First-principles data

N on O's site near the interface of amorphous SiO2 on amorphous InGaZnO4, 5.5 Å into the amorphous SiO2 from interface 1, at a site bonded to 2 Si by r2SCAN (remark: one site in one model; a metastable level in HSE06; not converged with the cell's size; the same calculation in HSE06 missed its lab check) -> thermodynamic transition level ε(+2/+1) relative to the valence band maximum of amorphous InGaZnO<sub>4</sub> 0.73 eV